When CH₃CH₂I on Ru(0001) with 1.9 chd nm⁻² preadsorbed (1.59 nm² cell, chd: 1,3-cyclohexadiene) is calculated with optB88-vdW//rev-vdW-DF2 (remark: the same calculation in rev-vdW-DF2 missed its lab check on clean surfaces; the clean surface's cell may differ in width), the ΔΔE_ads vs. clean surface (positive = weaker binding) is 0.05 eV. We ran r²SCAN+rVV10 with HSE06 band edges on Hᵢ in zinc-blende CdTe in F4̄3m and found that its most positive thermodynamically stable charge state is 1 e and its lowest stable net charge is -1 e. We ran r²SCAN on Cd on Sc's site in ScAl in Pm-3m and found that its Cd Bader charge is -0.55 e, its Cd site moment, m(Cd) is 0 Bohr magnetons, its V_rel is -0.3 Å3, its minimum Cd-Al distance is 2.94 Å and its minimum Cd-Sc distance is 3.28 Å. We ran HISS on the Au(Si)-Ga(Si) associate in diamond cubic Si (net spin 1 μB at charge -1 and 0 μB at charge -2) (remark: this method missed its lab check) and found that its trap level Et − Ev (-/2-) is 1.31 eV and its trap depth Ec − Et (-/2-) is 0.11 eV. We ran PBEsol on the band of the C-H stretch of CH3 bonded to N (the 3rd highest in wavenumber of 3 such; one mode per cell) at the reacting site after the step N-H* + Hf(NMe2)4 → N-Hf(NMe2)3* + HNMe2 on amorphous Si3N4 with 4.3 NH2 and 4.3 NH per nm² (1.2 nm² cell) (remark: not checked against measurements; one small patch, and a learned potential made the glass; the product may have lower forms; rough, from few k-points) and found that its in-plane IR intensity per cell (x + y) is 47 km/mol. When one Cs atom on free-standing monolayer 1H-MoSe2 with a vacancy of one Mo and three of its Se neighbours (cut from the upper face) is calculated with RPBE on r²SCAN+rVV10 geometries (remark: not checked against measurements), the permeation barrier through the sheet from the upper side, relative to the adsorption site where the atom lands is 4.23 eV and the penetration barrier from below, relative to the landing site is 4.05 eV. When dissociative electron attachment to gas-phase ScCl₃(PH₃) giving ScCl₂(PH₃)⁻ (a weakly bound complex of fragments) + Cl is calculated with CCSD(T)//ωB97X-D3(BJ) (remark: not checked against measurements; spin-contaminated), the 0 K thermochemical limit for the reaction is 4.58 eV. We ran r²SCAN+rVV10//rev-vdW-DF2 on the reaction TiCp2* + H* → Ti(Cp)* + CpH* on Si/Ti-terminated Ti5Si3(0001) (remark: the same calculation in rev-vdW-DF2 missed its lab check; run without spin, with rev-vdW-DF2's change with spin added; the program warned about an electronic state; the saddle is only one stage's, and another may be higher; a much lower path may exist; DFT didn't follow the whole path) and found that its ETS − EIS, with the reactants adsorbed separately as the initial state is 2.26 eV. When Cr(La) in hexagonal La₂O₃ (charge 0, spin 3/2, about Cs symmetry, nucleus: O with 1 Cr at 1.86 Å and 3 La at 2.37 to 2.39 Å, 1.86 Å from the atom with the most spin) is calculated with DD-PBE0 on HSE06 geometries, the Fermi contact hyperfine coupling a_iso of ¹⁷O is 1.12 MHz, the anisotropic part b of the ¹⁷O hyperfine interaction (A∥ = a_iso + 2b) is 3.56 MHz, the quadrupolar coupling constant χ of oxygen-17 is -3.45 MHz and the ∫(ρ↑ − ρ↓) dV over the atom's Voronoi cell is 0.036 electrons. When substitutional In on an Hf site near the amorphous HfO₂/amorphous InGaZnO₄ interface (1.5 Å into the amorphous HfO2 from interface 1, at a site bonded to 6 O, Fermi level at the VBM of amorphous InGaZnO4, against tetragonal In and hcp Hf) is calculated with HSE06 (remark: one site in one model; includes a wider rearrangement of the stack; not converged with the cell's size; a hybrid's energy for a metal is a doubtful reference; not checked against measurements), the E_f (q = +1) is 5.61 eV. We ran r²SCAN with a full core hole on an O atom (neighbours Ga at 1.85 Å (which has 4 O), Zn at 1.98 Å (4 O), Zn at 1.98 Å (4 O), Zn at 2.33 Å (5 O)) in amorphous Ga-Zn oxide (Ga:Zn = 1:5) (defect-free, quenched sample 7, 1 eV broadening, energy scale calibrated to ZnO's measured peak) (remark: such values missed their lab check; a learned potential made the glass) and found that its O K-edge XANES onset energy at σ = 0.25 Mb is 532.25 eV, its O K-edge absorption centroid position in the 528–548 eV window is 538.53 eV, its photon energy of the 1st of 2 absorption maxima at the oxygen K edge is 535.8 eV and its O K-edge XAS peak position (peak 2 of 2) is 544.8 eV. When Mg on Zr's site next to Nb on Zr's site in monoclinic ZrO2 in P21/c (charge -1, atom: Nb with 7 O at 1.85 to 2.34 Å, part of the defect) is calculated with PBEsol ΔSCF on r²SCAN geometries (remark: such values missed their lab check, which had only other elements), the Nb 3d core-level binding energy shift relative to substitutional Nb on the Zr site in charge state +1 is -0.45 eV. When gaseous Co(CO)(NO)(thf) (name: carbonyl(nitrosyl)(tetrahydrofuran)cobalt) is calculated with ωB97X-D3(BJ), the Hirshfeld charge on Co is 0.08 e, the Hirshfeld charge on the CO ligand is -0.07 e, the Hirshfeld population charge on the nitrosyl ligand is -0.27 e and the summed Hirshfeld atomic charges of the THF ligand is 0.27 e. When the reaction Si-H + HBr → Si-Br + H2 of one molecule with one Si-H bond in hydrogenated amorphous silicon carbonitride (SiCN:H) with 21% H (modelled as Si46N32C26H28) (at one 1.5 Å bond picked as typical, with the attacked Si bonded to H at 1.50, C at 1.78, C at 1.82 and C at 1.97 Å, and the leaving H to 1 Si, in the product) is calculated with r²SCAN+rVV10 (remark: the glass is a bond-switching model), the net Bader charge of the silicon atom under attack is 2.74 e and the AIM charge on the bromine atom from the reactant molecule is -0.69 e. We ran DD-PBE0 on HSE06 geometries on Pt on Al's site in wurtzite AlN in P63mc (charge -1, spin 1, about Cs symmetry, nucleus: Al with 4 N at 1.89 to 1.90 Å, 4.95 Å from the atom with the most spin) (remark: the isotropic part lacks core polarization) and found that its isotropic component of the aluminum-27 hyperfine interaction is 8.13 MHz and its ²⁷Al anisotropic hyperfine constant b (A∥ = a + 2b) is 0.88 MHz. When interstitial Ge near the interface of HfO2/SiO2 on Si0.75Ge0.25(001) strained to Si (0.9 Å into the Si0.75Ge0.25 from interface 4, the lower (001) face of Si0.75Ge0.25 against SiO2, bonded to 3 O at charge +2, bonded to 2 Si at charge -1) is calculated with HSE06 (remark: one site in one model), the net magnetic moment (spin only) in charge state 0 is 0.00 Bohr magnetons, the length of the shortest bond formed by the Ge atom, with Si, charge state 0 is 2.306 Å and the IAO charge on the germanium atom (q = 0) is -0.34 e. When Mo(CH₂CHCHCH₂)₃ adsorbed on the Mo (110) facet is calculated with detailed balance with unit sticking on optB88-vdW//rev-vdW-DF2 (remark: the same calculation in rev-vdW-DF2 missed its lab check on binding energies; some starts fell apart, so it may be short-lived), the log₁₀ of the desorption rate coefficient in s⁻¹ at 200 °C is -49.2, the log₁₀ of the desorption rate coefficient in s⁻¹ at 300 °C is -37.3 and the log₁₀ of the desorption rate coefficient in s⁻¹ at 400 °C is -28.9. When Pt(Al) in alpha-Al₂O₃ (charge +2, spin 1/2, about C1 symmetry, nucleus: Al with 6 O at 1.84 to 1.97 Å, 3.35 Å from the atom with the most spin) is calculated with HSE06 (remark: the isotropic part lacks core polarization), the isotropic component of the aluminum-27 hyperfine interaction is -9.66 MHz and the ²⁷Al anisotropic hyperfine constant b (A∥ = a + 2b) is 0.63 MHz. When the band of the torsion of CH3 bonded to N (mixed with the skeletal bend at Hf bonded to three N and two O; skeletal bend at N bonded to two C and Hf; one mode per cell) at the reacting site after the step O-H* + HfCp(NMe2)3 → O-Hf(NMe2)3* + CpH on (101) surface of α-cristobalite SiO₂ with 4.9 Q³ silanols/nm² (1.6 nm² cell) is calculated with PBEsol (remark: not checked against measurements; the product may have lower forms; less sure, as it couples to atoms that were held; rough, from few k-points), the in-plane IR intensity per cell (x + y) is 46 km/mol. We ran r²SCAN on Cu(Ti) in anatase TiO₂ (net spin 3 μB at charge 0 and 2 μB at charge -1) (remark: the same atoms are lower as another defect; from an extrapolated curve; such values missed their lab check) and found that its Franck–Condon energy EFC in final charge state 0, from the ground-state geometry of initial charge state -1 is 0.69 eV and its Huang–Rhys factor for lattice relaxation after the charge-state change -1 → 0, evaluated in charge state 0 is 16. We ran ωB97X-D3(BJ) on the reactant complex of the gas-phase protolysis Ir(acac)(cod) + H2O2 → Ir(OOH)(cod) + Hacac (singlet; Hacac: acetylacetone (enol), acac: acetylacetonate, cod: 1,5-cyclooctadiene) and found that its d(H–O) for the bond formed by the reaction is 2.76 Å and its H-O Mayer bond order (bond formed by the reaction) is 0.00. When Nᵢ in ordered Ga₀.₈₇₅Al₀.₁₂₅As in F4̄3m (an ordered alloy) is calculated with HSE06, the shortest N–As bond length, q = 0 is 1.81 Å and the shortest N–Al bond length, q = -1 is 1.82 Å. We ran binary-encounter-Bethe (BEB) theory on G0W0 levels//ωB97X-D3(BJ) on gaseous TiEtCl3 (name: trichloro(ethyl)titanium) (remark: not checked against measurements) and found that its σ_ion (total, electron impact, 12 eV) is 0.180 Å², its σ_ion (total, electron impact, 15 eV) is 2.52 Å², its σ_ion (total, electron impact, 20 eV) is 7.30 Å², its σ_ion (total, electron impact, 30 eV) is 13.7 Å², its σ_ion (total, electron impact, 50 eV) is 18.6 Å² and its σ_ion (total, electron impact, 70 eV) is 19.6 Å². When Zr on Hf's site next to interstitial H in monoclinic HfO2 in P21/c (charge 0, spin 1/2, about C1 symmetry, nucleus: Hf with 7 O at 2.06 to 2.25 Å, 3.23 Å from the atom with the most spin) is calculated with HSE06 (remark: hardly checked against measurements for such a metal; this charge is never the stable one; the isotropic part lacks core polarization), the isotropic component of the ¹⁷⁷Hf hyperfine tensor is -11.7 MHz and the ¹⁷⁷Hf anisotropic hyperfine parameter b (A∥ = a + 2b) is 3.12 MHz.